Computed values

SrAg9Al2 (I41/amd) by DFT-r2SCAN → interband ε2 (0.5 eV) 188, interband ε2 (0.75 eV) 87, interband ε2 (1 eV) 44, interband ε2 (1.25 eV) 22, interband ε2 (1.5 eV) 12, interband ε2 (2 eV) 5.8